tetragonal ZrCrB in P4/nmm was studied in r2SCAN+SOC, where its m_orb(Cr) for M ∥ c equals -0.004 Bohr magnetons and its mL(Cr) with spins along the a direction equals -0.004 Bohr magnetons. orthorhombic Cu3GeS4 in Pmn21 was studied in r²SCAN, where its ħω_p (intraband, unscreened) equals 2.32 eV, its unscreened plasma energy (minimum over polarisation directions) equals 2.06 eV, its ħω of the lowest plasmon equals 1.20 eV, its width of the transparency window above the plasmon equals 0.94 eV, its solar-weighted absorptance of an optically thick sample equals 71 % and its T_vis of a 10 nm film equals 74 %. cubic Bi3In5O12 in Ia-3d was studied in r²SCAN, where its mean Bader basin volume V_Bader of Bi equals 17.5 Å^3, its mean Bader basin volume V_Bader of In equals 13.7 Å^3 and its mean Bader basin volume V_Bader of O equals 14.1 Å^3. Within r2SCAN+rVV10 shifted to the HSE06 gap, monoclinic C8H12Cl2N6O4 in C2/c is found to have a refractive index nb at 589 nm of 1.87, a RI at 589 nm (along c) of 1.88 and an index of refraction for 589 nm light polarized perpendicular to the bc-plane of 2.24.